Computed values

With r²SCAN, we obtain for a neutral Nb-on-Ti antisite in Ba3NbTi2O9 in P-3m1 (30-atom cell) a density of states within about 0.4 eV of the Fermi level of 0.223 states/eV per atom.